First-principles data

At the r²SCAN on r²SCAN+rVV10 geometries level, a surface Zn atom (bonded to 3 O, and to C of the adsorbate; 0.3 Å above the adsorbate-free surface's top heavy atom) beside the adsorbed product of the step GaMe3 → GaMe2* + Me* on bare wurtzite ZnO(10-10) surface (coverage 0.75 per nm²) (remark: the product may have lower forms) shows a ground-state q_Bader(Zn) of 1.08 e and a QTAIM charge of Zn in the presence of the core hole, including the hole's charge of 1.66 e.